Within r2SCAN, In<sub>3</sub>SiS<sub>4</sub> (#217) is found to have a volume of 23.7 Å³/atom.